When the initial uptake of Mo(CO)6 with no inhibitor on bare Mo(110) versus 4H-SiC(0001), with one H on each top Si atom (precursor at 10 Pa) is calculated with transition-state theory on rev-vdW-DF2//r2SCAN+rVV10 (no better than guessing on published processes) (remark: this method missed its lab check on sticking probabilities; first steps on ideal surfaces, not a film's selectivity; this approach missed its lab check on selectivity; uptake on H-terminated SiC may be too low; uptake on Mo(110) may be too high), the log10 of the uptake rate on Mo(110) over that on H-terminated SiC (150 °C) is 19.3, the log10 of the uptake rate on Mo(110) over that on H-terminated SiC (250 °C) is 16.1 and the log10 of the uptake rate on Mo(110) over that on H-terminated SiC (350 °C) is 13.9.